Computed values

According to r2SCAN+rVV10, the reaction [C6H5N]H* + Ru(EtCp)2 → [C6H5N]Ru(EtCp)* + EtCpH (Ru(EtCp)2 = bis(ethylcyclopentadienyl)ruthenium) at a full inhibitor layer of aniline (bound by aniline → C6H6N* + H*; 1.7 per nm²) on pristine amorphous HfO2 (1.19 nm² periodic slab model) (remark: one patch of a glass that a learned potential made) has a Bader partial charge on the reacting N atom in the transition-state structure of -1.29 e, a Bader partial charge on the reacting H atom in the transition-state structure of 0.29 e, a Bader partial charge on the reacting Ru atom in the transition-state structure of 0.77 e and a Bader partial charge on the reacting C atom in the transition-state structure of -0.17 e.
At the r2SCAN+rVV10 level, the reaction C4H10N* → C4H9N + H* at a full inhibitor layer of butylamine (bound by BuNH2 → C4H10N* + ½ H2; 2.5 per nm²) on pristine Ru(0001) (1.57 nm² periodic slab model) shows a Bader partial charge on the reacting N atom in the transition-state structure of -1.06 e and a Bader partial charge on the reacting H atom in the transition-state structure of -0.03 e.
At the r2SCAN+rVV10 level, the reaction [C2H6N]* + Mo(CO)6 → [C2H6N]Mo(CO)5* + CO at a full inhibitor layer of bis(dimethylamino)dimethylsilane (bound by SiMe2(NMe2)2 → SiC4H12N* + C2H6N*; 1.1 per nm²) on clean (100)-oriented TiN surface (1.78 nm² periodic slab model) (remark: an unconfirmed saddle) shows a Bader partial charge on the reacting N atom in the transition-state structure of -1.11 e, a Bader partial charge on the reacting Mo atom in the transition-state structure of 1.44 e and a Bader partial charge on the reacting C atom in the transition-state structure of 0.77 e.
According to r2SCAN+rVV10, the reaction [C6H5N]H* + Ru(EtCp)2 → [C6H5N]Ru(EtCp)* + EtCpH (Ru(EtCp)2 = bis(ethylcyclopentadienyl)ruthenium) at a full inhibitor layer of aniline (bound by aniline → C6H6N* + ½ H2; 2.7 per nm²) on pristine W(110) (1.48 nm² periodic slab model) has a Bader partial charge on the reacting N atom in the transition-state structure of -1.25 e, a Bader partial charge on the reacting H atom in the transition-state structure of 0.20 e, a Bader partial charge on the reacting Ru atom in the transition-state structure of 0.83 e and a Bader partial charge on the reacting C atom in the transition-state structure of -0.09 e.
At the r2SCAN+rVV10 level, the reaction Ir(MeCp)(chd) → Ir(MeCp)* + chd (Ir(MeCp)(chd) = (1,3-cyclohexadiene)(methylcyclopentadienyl)iridium) on NH2/NH-terminated amorphous Si3N4 (4.3 NH2/nm², 4.3 NH/nm²) (1.16 nm² periodic slab model) (remark: one patch of a glass that a learned potential made; the saddle covers only part of the step; the slab has a lower form) shows a Bader partial charge on the reacting N atom in the transition-state structure of -1.55 e and a Bader partial charge on the reacting Ir atom in the transition-state structure of 0.60 e.